Calculated properties

DFT-r2SCAN run on Al2Ga2Er [I4/mmm, No. 139] finished: volume = 18.5 Å³ per atom
rev-vdW-DF2 run on Al3TlP2S2 [Amm2, No. 38] finished: volume = 22.8 Å³ per atom